Calculated properties

formula & symmetry & system & theory & remark & result \\
\hline
amorphous SiO2 with 4.1 Si-CH3 per nm² & - & one impact of a neutral 25 eV Xe atom, incident along the normal, on a line that passes 0.98 Å from H 1.2 Å above the top and 1.54 Å from H 1.4 Å above the top, slab at 0 K, depths below the host's highest atom, negative above it & r2SCAN molecular dynamics & the total energy wasn't well conserved; one trajectory, not a mean; a learned potential made the glass & change in potential energy ΔU at t = 77.5 fs 10.18 eV; change in potential energy ΔU at t = 226.7 fs 9.97 eV; change in potential energy ΔU at t = 437.9 fs 8.26 eV; change in potential energy ΔU at t = 639.8 fs 5.72 eV; change in potential energy ΔU at t = 882.4 fs 3.41 eV \\
NV & Fm$\bar{3}$m & stretched along [100], otherwise unconstrained & PBEsol & in r2SCAN the structure is unstable, or nearly so, even before it's strained & true stress at 15% tensile strain 34.5 GPa; true stress at 17.5% tensile strain 34.0 GPa; true stress at 20% tensile strain 33.0 GPa \\
cubic In$_2$O$_3$ & - & As at the O position, spin-polarized, total moment 0 μB at charge state +5 and 1 μB at charge state +4, not the lowest-energy structure but a metastable one at charge state +5 & DD-r2SCAN & it has rearranged away from the named sites; one charge is never the lowest (negative U); an unsure charge correction; one vibration describes it poorly; from an extrapolated curve; such values missed their lab check & HR factor, q = +4, starting at the q = +5 geometry 83 \\
Pd_6 cluster adsorbed on Ag(111) & - & lowest-energy structure found, unreacted with the surface & RPBE & the same calculation in r2SCAN+rVV10 missed its lab check; rests on an intact structure that is metastable against reacting with the surface; this method wrongly makes the bulk metal magnetic & per-atom energy with the bulk metal as zero 0.58 eV \\